Simulation summary

At the r²SCAN level, indium-site cadmium (Cd_In) in ScZr₉In₂ (#123) (site fraction 1/8) shows an average DOS within approximately ±0.4 eV of the Fermi level of 1.035 states/eV per atom.

According to DFT-LDA, a neutral Zr vacancy (site 2 of 2) in Zr2TiGeO8 (Cmm2) (24-atom cell) (remark: doubtful) has a theoretical widest DOS gap near the Fermi level EF of 1.894 eV.